First-principles data

DD-PBE0 on HSE06 geometries predicts that the W interstitial in gallium arsenide (charge +3, spin 3/2, about Td symmetry, nucleus: As with 4 Ga at 2.44 to 2.45 Å, 8.52 Å from the atom with the most spin, mean of 12 alike) has an eQV_zz/h at the ⁷⁵As nucleus of 9.05 MHz and a spin-up minus spin-down electron count in the atom's Voronoi cell of 0.003 electrons.